First-principles data

amorphous Sc15Ta10.6Hf8.5O65.9
functional: r²SCAN
remark: a learned potential made the glass
ε(0): 18.5

amorphous Ge2SeS
functional: r²SCAN
remark: a learned potential made the glass
ε(0): 17.6